crystal  space group  theory  result
Au2GdLi  P63/mmc  r2SCAN meta-GGA  Vzz(Li) 0.13 ×10²¹ V/m²; lithium electric field gradient (EFG) asymmetry parameter 0.01; Li quadrupolar coupling constant CQ (absolute value) 0.128 MHz; highest Li NQR frequency 0.064 MHz; Vzz(Gd) -9.48 ×10²¹ V/m²; gadolinium electric field gradient (EFG) asymmetry parameter 0.03
SnIrRuSc  F-43m  r2SCAN meta-GGA  scandium 3d density of states at the Fermi energy per eV per scandium atom 0.034; ruthenium 4d density of states at the Fermi energy per eV per ruthenium atom 0.18; iridium 5d density of states at the Fermi energy per eV per iridium atom 0.12; tin 5s density of states at the Fermi energy per eV per tin atom 0.00; tin 5p density of states at the Fermi energy per eV per tin atom 0.019
GaCuNiCa  R3m  r2SCAN meta-GGA  volume 18 Å^3/atom
ScMgAl  P63/mmc  r2SCAN meta-GGA  Mg quadrupolar coupling constant CQ (absolute value) 6.67 MHz; highest Mg NQR frequency 2.00 MHz; Vzz(Al) 1.73 ×10²¹ V/m²; aluminum electric field gradient (EFG) asymmetry parameter 0.00; Al quadrupolar coupling constant CQ (absolute value) 6.13 MHz; highest Al NQR frequency 1.84 MHz
Mg5Au2Ga  Pbam  r2SCAN meta-GGA  5d orbital population per Au atom (occupied states) 9.8; normalized first moment of the occupied Au 5d projected density of states about EF -5.09 eV; 4s orbital population per Ga atom (occupied states) 1.7; normalized first moment of the occupied Ga 4s projected density of states about EF -6.41 eV; 4p orbital population per Ga atom (occupied states) 3.7; normalized first moment of the occupied Ga 4p projected density of states about EF -2.63 eV
C8H22N8NiO10  P-1  r2SCAN+rVV10  C45 2.8 GPa; C46 -3.4 GPa; C56 -4.3 GPa
Ga3Mg5  I4/mcm  r2SCAN meta-GGA  real dielectric function ε1(633 nm) -24; absorptive part ε2 of the complex permittivity for 633 nm light 19
Cr2InCaO8  I-4m2  r2SCAN+U  paramagnetic Curie temperature θp -43 K
PtRh2Ge4  C2/m  r2SCAN meta-GGA  shear modulus G 66.6 GPa; Young's modulus E 173 GPa; Poisson's ratio ν 0.30; D_calc 9.99 g/cc; inverse volume compressibility 135 GPa; universal anisotropy index A^U 1.3
C16H32CuN14O6  P-1  r2SCAN+rVV10 shifted to the HSE06 gap  refractive index n (λ → ∞) 1.64; electronic dielectric constant 2.69; n(589 nm) 1.66; birefringence in the long-wavelength limit 0.229; 589 nm birefringence 0.250; Abbe's number 40
Ti8CoGa2  Immm  r2SCAN meta-GGA  formation energy from the elements -0.2 eV/atom
Al2ZnPd2  P4/mbm  r2SCAN meta-GGA  Vzz(Pd) 3.22 ×10²¹ V/m²; palladium electric field gradient (EFG) asymmetry parameter 0.69; Pd quadrupolar coupling constant CQ (absolute value) 51.4 MHz; highest Pd NQR frequency 14.3 MHz; Vzz(Zn) 8.54 ×10²¹ V/m²; zinc electric field gradient (EFG) asymmetry parameter 0.00
NaGeSbO5  Pna21  r2SCAN meta-GGA  electron effective mass along [001] 0.37 mₑ; a-axis electron effective mass 0.41 mₑ; electron effective mass along the b axis 0.42 mₑ
K3LiSi4  Pnma  r2SCAN shifted to the HSE06 gap  computed E_onset − Eg 0.10 eV; E_onset (direct absorption, α = 10/μm) 2.43 eV; linear absorption coefficient (direct transitions, 589 nm) 0.00 per μm; ideal solar cell efficiency for a 0.5 μm thick absorber with direct absorption only 17.5 %
RbCuSe2O8  C2/m  r2SCAN meta-GGA  VB1–VB2 splitting 0.24 eV
Ta2FeSe4  C2/m  r2SCAN meta-GGA  g(EF) 0.27 per eV per atom